Simulation summary

Formula; Case; Method; Remark; Result
amorphous HfO2 network; reaction Hf-O + HBr → Hf-Br + H-O of one molecule with one Hf-O bond, at one 2.26 Å bond picked as typical, with the attacked Hf bonded to 7 O, and the leaving O to 4 Hf at angles of 103°, 114° and 137° to the bond, in the product; r2SCAN+rVV10; "a learned potential made the glass; other bonds change too; the molecule falls apart with no barrier"; "Bader atomic charge Q of the attacked hafnium centre 2.58 e; partial charge (Bader) on the leaving O -1.31 e; q_Bader(Br of the molecule) -0.62 e; Bader effective charge of the H atom that undergoes transfer 0.63 e"
amorphous Hf2Si2O5N2; reaction Hf-O + H2O → Hf-OH + H-O of one molecule with one Hf-O bond, at one 1.89 Å bond picked as typical, with the attacked Hf bonded to 3 O and 2 N, and the leaving O to 1 Si and 1 Hf at an angle of 157° to the bond, at the transition state; r2SCAN+rVV10; "a learned potential made the glass; the attacked bond doesn't fully break"; "Bader atomic charge Q of the attacked hafnium centre 2.56 e; partial charge (Bader) on the leaving O -1.44 e; q_Bader(O of the molecule) -1.29 e; Bader effective charge of the H atom that undergoes transfer 0.67 e"